Simulation summary

4H-silicon carbide (space group P6₃mc, no. 186), (Mg_Si–Cᵢ) defect complex, cubic-like Si lattice site (k), N↑ − N↓ = 0 at charge +2 and 1 at charge +1 (moments in μB), local-minimum but not lowest-energy structure at charge +2 by DD-r²SCAN (remark: it has rearranged away from the named sites; the same atoms are lower as another defect; such values missed their lab check) => E_rel (q = +2, from the q = +1 geometry) 0.55 eV, S_HR in charge state +2, from the geometry of charge state +1 8.3, 1D effective phonon energy ħΩ, charge +2, +2/+1 CCD 61 meV, E_rel (q = +1, from the q = +2 geometry) 0.54 eV, S_HR in charge state +1, from the geometry of charge state +2 8.5, 1D effective phonon energy ħΩ, charge +1, +2/+1 CCD 58 meV
sapphire (alumina), Ptᵢ center, total magnetization (μB): 0 for q = +2, 1 for q = +1 by DD-r²SCAN (remark: such values missed their lab check) => E_rel (q = +2, from the q = +1 geometry) 2.03 eV, S_HR in charge state +2, from the geometry of charge state +1 87, 1D effective phonon energy ħΩ, charge +2, +2/+1 CCD 20 meV, E_rel (q = +1, from the q = +2 geometry) 2.10 eV, S_HR in charge state +1, from the geometry of charge state +2 81, 1D effective phonon energy ħΩ, charge +1, +2/+1 CCD 22 meV
α-calcium fluoride, V_F center, total magnetization (μB): 1 for q = 0, 0 for q = -1 by HISS (remark: such values missed their lab check) => E_rel (q = 0, from the q = -1 geometry) 1.33 eV, S_HR in charge state 0, from the geometry of charge state -1 30, 1D effective phonon energy ħΩ, charge 0, 0/-1 CCD 37 meV, E_rel (q = -1, from the q = 0 geometry) 1.25 eV, S_HR in charge state -1, from the geometry of charge state 0 28, 1D effective phonon energy ħΩ, charge -1, 0/-1 CCD 37 meV
GaN (gallium nitride), (Be_Ga–V_Ga) defect complex, total magnetization (μB): 2 for q = -2, 1 for q = -3 by r2SCAN meta-GGA (remark: the pair isn't bound at some charges; such values missed their lab check) => E_rel (q = -2, from the q = -3 geometry) 0.35 eV, S_HR in charge state -2, from the geometry of charge state -3 7.7, 1D effective phonon energy ħΩ, charge -2, -2/-3 CCD 33 meV, E_rel (q = -3, from the q = -2 geometry) 0.47 eV, S_HR in charge state -3, from the geometry of charge state -2 9.9, 1D effective phonon energy ħΩ, charge -3, -2/-3 CCD 39 meV